DFT results

HSE06 predicts that Sc2Ni4Pt4ZnAu (Pmm2) (remark: doubtful: it includes the strain energy of another functional's geometry) has a ΔH_mix relative to ScNi2Pt2Au (Imm2) and ScNi2Pt2Zn (Imm2) of -7.753 meV atom⁻¹.